Simulation summary

Crystal	Space group	Case	Functional	Calculated band-gap energy [eV]
CrAsS4	C2/m	C2/m (form 2) before relaxation	PBEsol+SOC	0.00